Calculated properties

zinc blende FeAs by r2SCAN → E$_{form}$ 0.21 eV atom⁻¹; vs expt.: FeAs (westerveldite, Pnma): formation enthalpy -43.51 kJ/mol, or -0.2255 eV/atom (298.15 K)
Ba$_2$PdO$_3$ (Immm, no. 71) by HSE06 → calculated minimum direct band gap 2.16 eV
CsTlTe$_3$ (P2$_1$/c, no. 14) by HSE06 → calculated minimum direct band gap 1.28 eV
MnPtO$_4$ (P2/m, no. 10) by r2SCAN → E$_{form}$ -1.29 eV atom⁻¹
Na$_2$Mn(SO$_4$)F$_2$ (C2/m, no. 12) by r2SCAN → calculated VBM–CBM gap 3.61 eV
Pr$_2$InSb$_4$ (P$\bar{4}$m2, no. 115) by r2SCAN+rVV10 → crystal density 6.97 g/cm3, formation energy with respect to competing phases 36 meV/atom, electronic DOS g(E$_F$) 0.27 per eV per atom
Rh2Te3 (Pbcn) by PBE → E$_{form}$ -0.38 eV atom⁻¹
Zr3O5(SO4) (P-3) by r2SCAN+rVV10 → crystal density 4.25 g/cm3, formation energy with respect to competing phases 40 meV/atom, E$_{coh}$ 6.63 eV atom⁻¹
K2MnO2 (Ibam) by HSE06 → net spin moment 0.00 μ_B/atom
BaCa2F6 (P63/mcm) by r2SCAN → crystal density 3.28 g/cm3, formation energy with respect to competing phases 112 meV/atom, E$_{coh}$ 5.39 eV atom⁻¹
Mg2PoTe (I-42d) by HSEsol → E$_{form}$ -0.88 eV atom⁻¹
Ni2Fe3F12 (P2) by r2SCAN+U → E$_{form}$ -2.44 eV atom⁻¹
K$_2$Pb(CO$_3$)$_2$ (R$\bar{3}$m, no. 166) by r2SCAN → atomic volume 15.1 A^3/atom
TlCu$_4$Br$_5$ (P3m1, no. 156) by r2SCAN+rVV10 → net spin moment 0.00 μ_B/atom
ordered Mg$_{2.5}$Zn$_{0.5}$As$_2$ (P3m1, no. 156) by r2SCAN+rVV10 → net spin moment 0.00 μ_B/atom
NaB$_2$CN (Pmmn, no. 59) by HSE06 → calculated minimum direct band gap 2.05 eV
LuBi(BO$_3$)$_2$ (Pmn2$_1$, no. 31) by r2SCAN → atomic volume 11.0 A^3/atom
orthorhombic CoTe2 (Pnnm) by r2SCAN → net spin moment 0.33 μ_B/atom
U4Ir7Be6 (Im-3m), no spin by r2SCAN → calculated VBM–CBM gap 0.00 eV
Ti$_2$SnO$_6$ (P4$_2$/mnm, no. 136) by r2SCAN → crystal density 5.22 g/cm3, formation energy with respect to competing phases 39 meV/atom, E$_{coh}$ 6.10 eV atom⁻¹
MoBr$_3$ (Pmmn, no. 59) by r2SCAN+rVV10 → E$_{form}$ -0.74 eV atom⁻¹; vs expt.: MoBr3 (phase not stated): formation enthalpy -284 kJ/mol (298 K)
Gd$_2$Ir$_3$Ga (R$\bar{3}$m, no. 166) by r2SCAN → E$_{form}$ -0.85 eV atom⁻¹
ScRh4Si2 (P42/mnm) by PBE → crystal density 8.03 g/cm3, E$_{coh}$ 5.98 eV atom⁻¹, electronic DOS g(E$_F$) 0.50 per eV per atom
NbTe$_2$ (P6$_3$/mmc, no. 194) by r2SCAN+rVV10 → site magnetic moment (max.) 0.53 Bohr magnetons, magnetic polarization J 0.05 T, magnitude of the spin polarization at the Fermi level 30 %, energy gain of the FM state over the most stable alternative spin configuration -4 meV per magnetic atom